Calculated properties

Calculations on Ca3Au (Pnma, #62) with r2SCAN+rVV10 yield a bulk modulus B of 28 GPa.

With r2SCAN+U+rVV10, we obtain for CrTaO5 (P4/n, #85) a maximum on-site magnetic moment of 0.87 μB, a magnetization of 0.13 T, an abs((N_↑ − N_↓)/(N_↑ + N_↓)) at EF of 100 % and an energy advantage of parallel spin alignment over the best alternative arrangement of 21 meV per magnetic atom.

Calculations on the (100) surface plane of Mg2IrAl (F-43m, #216) with r²SCAN yield a workfunction of 3.42 eV.

Calculations on Y4As3S (I4/mmm) with r2SCAN+rVV10 yield an ωp,a of 3.92 eV, a plasma frequency ωp along b of 3.92 eV, a plasma energy along the c direction of 3.74 eV and a largest principal value of the plasma frequency tensor of 3.92 eV.